Calculated properties

| compound | symmetry | case | method | result |
|---|---|---|---|---|
| Ba4SbTe2F | I4/mmm, No. 139 | - | LDA | theoretical Eg^dir 0.475 eV |
| ordered Zn0.4Hg0.6S0.4Te0.6 | Imm2, No. 44 | at 6 gigapascals | WC | theoretical energy band gap 0.00 eV |